DFT results

Within RPBE on r²SCAN geometries, Co migration by the interstitial mechanism in TaN (P-62m) (remark: not checked against measurements; may not be converged with the cell's size) is found to have a highest saddle-point energy along the Co diffusion path relative to bulk Co of 7.03 eV. Within DFT (r2SCAN), Ir migration by the interstitial mechanism in MoSi2 (I4/mmm) (remark: not checked against measurements; may not be converged with the cell's size) is found to have a highest saddle-point energy along the Ir diffusion path relative to bulk Ir of 7.69 eV. Ir hopping between interstitial positions in HfB$_2$ (P6/mmm) was studied in PBEsol on r²SCAN geometries (remark: not checked against measurements; may not be converged with the cell's size), where its highest saddle-point energy along the Ir diffusion path relative to bulk Ir equals 12.68 eV.